r2SCAN meta-GGA run on orthorhombic MgCo6As2P2 [Amm2] finished: cell volume per atom = 12.0 A^3/atom
r2SCAN meta-GGA run on tetragonal Y4HfIr5 [P4/mmm] finished: cell volume per atom = 19.4 A^3/atom